| Compound | Symmetry | Case | Functional | Remark | Result | experiment |
|---|---|---|---|---|---|---|
| AgF3 (silver trifluoride) | C2/c | treated as non-magnetic | DFT (r2SCAN) | - | formation energy -1.1 eV atom⁻¹ | - |
| Sr3(AsO4)2 (strontium arsenate) | R-3m | - | DFT-PBE | - | crystallographic density D_x 4.78 g/cm^3; decomposition energy (negative if stable) -118 meV per atom; atomization energy per atom 5.02 eV atom⁻¹ | - |
| LiMnPO4·3H2O | P31c | - | r2SCAN+U+rVV10 | the magnetic order is undecided | magnetization M 0.0 μ_B/atom | - |
| K3In2Br5 | I4/mmm | - | r2SCAN+rVV10 | - | formation energy -1.5 eV atom⁻¹ | - |
| half-Heusler LiMgBi | F-43m | - | DFT (r2SCAN) | - | formation energy -0.4 eV atom⁻¹ | - |
| P (phosphorus) | Pm-3m | - | DFT-PBE | - | crystallographic density D_x 3.52 g/cm^3; decomposition energy (negative if stable) 129 meV per atom; atomization energy per atom 3.38 eV atom⁻¹; electronic DOS g(E_F) 0.32 per eV per atom | P (cubic P4, I-43m): density = 1820 kg/m³ (298 K); P (phase not stated): cohesive energy = 314.6 kJ/mol (enthalpy of atomisation) |
| VReBr6 | P4_2/m | - | r2SCAN+U+rVV10 | - | maximum spin polarization of the current over all directions 0.0 %; maximum altermagnetic splitting ΔE_max 0.00 eV; avg. altermagnetic splitting ΔE_avg 0.000 eV; altermagnetic (AM) stabilisation energy ΔE = min(E_non-AM) − min(E_AM) -0.6 meV per magnetic atom | - |
| ordered ZrI0.5Br1.5 | R3 | - | r2SCAN+rVV10 | - | crystallographic density D_x 5.14 g/cm^3; decomposition energy (negative if stable) 79 meV per atom; atomization energy per atom 4.30 eV atom⁻¹ | - |
| Cs2NbOCl5 | I4mm | - | r2SCANh | - | magnetization M 0.0 μ_B/atom | - |
| LiMo3C2O2 | P6_3/mmc | - | DFT (r2SCAN) | - | formation energy -1.2 eV atom⁻¹ | - |
| CoVO3 | Cc | - | r2SCAN+U | - | magnetization M 0.4 μ_B/atom | - |
| NpIrSi | Pnma | - | DFT-PBE | - | magnetization M 0.0 μ_B/atom | - |
| BeMnTiO4 | Imma | - | r2SCAN+U | - | band-edge d-orbital character (lesser of donor at the valence edge and acceptor at the conduction edge) 48 % | - |
| CdTi2Se4 | Fd-3m | - | DFT (r2SCAN) | - | maximum local magnetic moment 0.87 Bohr magnetons; absolute DOS spin polarization at E_F 100 % | - |
| Sr4MnBi3O | P4/nmm | - | DFT (r2SCAN) | - | V/N 31 A^3/atom | - |
| MgCr2S4 (magnesium thiochromite) | Fd-3m | transition: Curie | PBE linear response | - | Weiss constant θ from linear-response J_ij 134 K | - |
| Cs2GaH3 | P-3m1 | - | HSEsol | - | calculated direct band gap 1.46 eV; crystallographic density D_x 3.67 g/cm^3; decomposition energy (negative if stable) 36 meV per atom | - |
| Tl3AlF6 (thallium hexafluoroaluminate) | Fm-3m | - | DFT (r2SCAN) | - | calculated direct band gap 3.97 eV | - |
| LuMn2SiC | Cmcm | - | DFT (r2SCAN) | - | maximum local magnetic moment 2.08 Bohr magnetons; magnetisation μ_0M 0.00 T; absolute DOS spin polarization at E_F 0.0 %; ferromagnetic stabilization energy relative to the lowest competing magnetic order -10 meV per magnetic atom | - |
| Tl2TeS2 | Pnnm | - | DFT-PBE | - | V/N 29 A^3/atom | - |
| K2Cu2TiSe4 | P222 | gap: HSE06, wavelength: 589, thickness: 500 | r2SCAN with independent particles and HSE06's gap, at 589 nm | - | refractive index at 589 nm (for photon energies below the direct gap) 2.83; double refraction at 589 nm (if that is longer than the direct-gap wavelength) 0.480 | - |
| Ta2OsIrGe2 | P-4m2 | - | DFT-PBE | - | magnetization M 0.0 μ_B/atom | - |
| Co2Ga5Ge | C2/m | - | DFT (r2SCAN) | - | magnetization M 0.0 μ_B/atom | - |
| TeI2 | C2/m | - | r2SCAN+rVV10 | - | formation energy 0.0 eV atom⁻¹ | - |
| Na2SnGeF6 | Pm | - | rev-vdW-DF2 | - | magnetization M 0.0 μ_B/atom | - |
| KBF4 (potassium tetrafluoroborate) | I-4 | - | DFT (r2SCAN) | - | magnetization M 0.0 μ_B/atom | - |
| Cs3ScSiS5 | C2/m | - | hybrid DFT (HSE06) | - | V/N 36 A^3/atom | - |
| α-quartz BeF2 | P3121 | - | DFT-PBEsol | - | formation energy -3.3 eV atom⁻¹ | formation enthalpy = -1026.8 kJ/mol (quartz type, 298 K) |
| ScMnGa | P4/nmm | - | DFT (r2SCAN) | - | maximum local magnetic moment 3.66 Bohr magnetons; magnetisation μ_0M 0.00 T; absolute DOS spin polarization at E_F 0.0 %; ferromagnetic stabilization energy relative to the lowest competing magnetic order -123 meV per magnetic atom | - |
| CdB2O4 (cadmium metaborate) | C2 | - | hybrid DFT (HSE06) | - | formation energy -2.1 eV atom⁻¹ | - |
| Bi2O2Se | I4/mmm | - | hybrid DFT (HSE06) | - | calculated E_g 1.1 eV | - |
| Ta3O7F | Cmm2 | - | DFT (r2SCAN) | - | formation energy -3.2 eV atom⁻¹ | - |